DFT results

Formula  System  Functional  Remark  Result
amorphous In-Ga-Zn-O (In:Ga:Zn = 1:1:4)  Zn atom (bonded to 3 O; to 4 O without the defect; 1.73 Å from the defect) at an O vacancy (charge 0; the missing O was bonded to 1 In and 2 Zn; nearest metals Zn at 1.6 Å, Zn at 1.7 Å, In at 1.8 Å, Zn at 2.8 Å and In at 3.0 Å)  LAK on r2SCAN geometries  such values missed their lab check; a learned potential made the glass; the sign means little, as η is near 1  ⁶⁷Zn quadrupolar coupling constant C_Q 9.9 MHz
β-gallium oxide  cobalt at the gallium position (Co_Ga), gallium site having 6 oxygen neighbours, mean distance 2.00 Å, excess of spin-up over spin-down worth 0 μB at charge 0 and 1 μB at charge -1, charge -1 relaxed to a metastable form  HISS  the spin is unsure; a lower electronic state was found; the host also self-traps holes; such values missed their lab check  0 K emission peak width (FWHM) for capture of a VBM hole by the -1 charge state 0.66 eV